Computed values

Ta4Rh3B3 (Pm-3m, no. 221) by DFT-r2SCAN → crystal density 12.83 g cm⁻³, decomposition energy (negative if stable) 532 meV/atom, cohesive energy per atom 6.93 eV atom⁻¹, total DOS at the Fermi energy 0.52 per eV per atom